Compound, Symmetry, Case, Functional, Remark, Result
AlRu, "Pm3̄m, #221", "calcium on the aluminum site, rich limits from the elemental reference phases or the onset of spontaneous vacancy formation, neglecting secondary compound phases", PBEsol on r²SCAN geometries, not checked against measurements, dissolution energy of Ca from bulk Ca (Ru-rich) 2.26 eV; dissolution energy of Ca from bulk Ca (Al-rich) 3.51 eV
amorphous TiSi2O6, -, "one Xe atom, at one cell's lowest site, centred 3.15 Å from the nearest atom of the undisturbed glass, closest contact Xe to O 3.36 Å", r²SCAN on r²SCAN+rVV10 geometries, not checked against measurements; a learned potential made the glass; bonds of the glass change, incorporation energy relative to the isolated gas species (negative if bound) 0.14 eV
an extra Rh atom in amorphous Sc2O3, -, "charge -1, Fermi level at mid-gap, mean over cells' lowest sites", r²SCAN+rVV10 on r²SCAN geometries, not checked against measurements; a learned potential made the glass; the glass settled further in some cells, solution energy relative to bulk Rh 2.98 eV; formation energy with μ_Rh set to the energy of an isolated Rh atom -2.81 eV
Mo₃Si, "Pm3̄n, #223", "germanium on the silicon site, rich limits from the elemental reference phases or the onset of spontaneous vacancy formation, neglecting secondary compound phases", optB86b-vdW on r²SCAN geometries, not checked against measurements, dissolution energy of Ge from bulk Ge (Mo-rich) -0.61 eV; dissolution energy of Ge from bulk Ge (Si-rich) 0.61 eV
"interstitial Ag in p-OSG (SiCOH), CH3/Si = 2/3", -, "charge -1, Fermi level at the gap centre, ⟨lowest-energy site⟩ averaged over the simulation cells", r²SCAN+rVV10 on r²SCAN geometries, not checked against measurements; the glass is a bond-switching model, solution energy relative to bulk Ag 4.18 eV; formation energy with μ_Ag set to the energy of an isolated Ag atom 1.01 eV
Ni₃Si, "Pm3̄m, #221", "sulfur interstitial defect, most stable position, S coordination: 6 Ni + 2 Si, S precursor: H₂S, by-product: H₂", r²SCAN+rVV10 on rescaled r²SCAN geometries, "not checked against measurements; the small cell strains the interstitial, raising its energy", dissolution energy neglecting zero-point vibrations 4.35 eV; E_sol incl. r2SCAN ZPE 4.28 eV
Ga interstitial in a-TiN, -, "optimized from starting points in the largest free-volume pockets, avg. over sites", PBEsol on r²SCAN geometries, "not checked against measurements; a learned potential made the glass; an estimate, as the glass settled further at some sites; the glass settled further at some sites", solution energy relative to bulk Ga 1.19 eV
WN, "Pm3̄m, #221", "V_W–B complex, B coordinated by 3 N, vacancy formation energy included, referenced to α-rhombohedral B and elemental W", r²SCAN+rVV10 on rescaled r²SCAN geometries, not checked against measurements, dissolution energy neglecting zero-point vibrations 3.07 eV
ScAl₃, "Pm3̄m, #221", "beryllium on the scandium site, rich limits from the elemental reference phases or the onset of spontaneous vacancy formation, neglecting secondary compound phases", RPBE on r²SCAN geometries, not checked against measurements, dissolution energy of Be from bulk Be (Al-rich) 1.48 eV; dissolution energy of Be from bulk Be (Sc-rich) 3.23 eV
Pd, "Fm3̄m, #225", "iodine interstitial defect, preferred site, I with 10 neighboring Pd, host Pd displaced from regular lattice positions, I referenced to gas-phase I2", r²SCAN, "not checked against measurements; run without spin, though r2SCAN would give the crystal moments; the small cell strains the interstitial, raising its energy", dissolution energy neglecting zero-point vibrations 4.17 eV; dissolution energy including zero-point vibrational energy 4.19 eV
an extra W atom in amorphous Si3N4, -, "charge 0, mean over cells' lowest sites", HSE06 on r²SCAN geometries, not checked against measurements; a learned potential made the glass; the guest binds to a flaw of the glass in some cells; the glass settled further in some cells, formation energy with μ_W set to the energy of an isolated W atom -4.50 eV
Sb interstitial in a-Si₃N₄, -, "charge +3, Fermi level at the gap centre, ⟨lowest-energy site⟩ averaged over the simulation cells", PBEsol on r²SCAN geometries, not checked against measurements; a learned potential made the glass; the guest binds to a flaw of the glass in some cells, formation energy with μ_Sb set to the energy of an isolated Sb atom 1.10 eV
Mo2C, Pbcn, Ti on Mo's site, r²SCAN, not checked against measurements, solution energy of Ti relative to bulk Ti and bulk Mo -1.52 eV
RhAl, Pm-3m, "Sb on Rh's site, rich limits set by the pure elements or spontaneous vacancies, ignoring other compounds", r²SCAN, not checked against measurements; may not be converged with the cell's size, dissolution energy of Sb from bulk Sb (Rh-rich) 5.51 eV; dissolution energy of Sb from bulk Sb (Al-rich) 3.73 eV
NiSi₂, "Fm3̄m, #225", osmium on the silicon site, RPBE on r²SCAN geometries, not checked against measurements, solution energy of Os relative to bulk Os and bulk Si 0.80 eV
added nickel atom in amorphous SiO₂ of normal density made by bond switching, -, "charge -1, Fermi level at the gap centre, ⟨lowest-energy site⟩ averaged over the simulation cells", r²SCAN+rVV10 on r²SCAN geometries, not checked against measurements; the glass is a bond-switching model, solution energy relative to bulk Ni 4.74 eV; formation energy with μ_Ni set to the energy of an isolated Ni atom -0.11 eV
NbSi₂, "P6₂22, #180", vanadium interstitial defect, optB86b-vdW on r²SCAN geometries, not checked against measurements, solution energy of V relative to bulk V 3.21 eV
ZrSi₂, "Cmcm, #63", "tin on the zirconium site, rich limits from the elemental reference phases or the onset of spontaneous vacancy formation, neglecting secondary compound phases", RPBE on r²SCAN geometries, not checked against measurements, dissolution energy of Sn from bulk Sn (Zr-rich) 4.58 eV; dissolution energy of Sn from bulk Sn (Si-rich) 2.92 eV
AlTa₂C, "P6₃/mmc, #194", gold on the aluminum site, r²SCAN, not checked against measurements, solution energy of Au relative to bulk Au and bulk Al 0.50 eV
Al₃Nb, "I4/mmm, #139", "antimony on the aluminum site, lowest-energy inequivalent site", RPBE on r²SCAN geometries, not checked against measurements, solution energy of Sb relative to bulk Sb and bulk Al 1.27 eV
AlMo₃, "Pm3̄n, #223", sodium on the aluminum site, PBEsol on r²SCAN geometries, not checked against measurements, solution energy of Na relative to bulk Na and bulk Al 4.61 eV
TaSi₂, "P6₂22, #180", "tin on the silicon site, rich limits from the elemental reference phases or the onset of spontaneous vacancy formation, neglecting secondary compound phases", PBEsol on r²SCAN geometries, not checked against measurements, dissolution energy of Sn from bulk Sn (Ta-rich) 0.93 eV; dissolution energy of Sn from bulk Sn (Si-rich) 1.80 eV
TiSi2, Cmcm, "C trapped at a vacancy of Ti, C next to 3 Si and 2 Ti, including the vacancy's formation, C taken from diamond, removed Ti referred to the pure element", RPBE on rescaled r²SCAN geometries, not checked against measurements, dissolution energy neglecting zero-point vibrations 4.36 eV
Ni interstitial in a-La₂O₃, -, "charge +1, Fermi level at the gap centre, ⟨lowest-energy site⟩ averaged over the simulation cells", PBEsol on r²SCAN geometries, not checked against measurements; a learned potential made the glass; the glass settled further in some cells, solution energy relative to bulk Ni 0.78 eV; formation energy with μ_Ni set to the energy of an isolated Ni atom -4.68 eV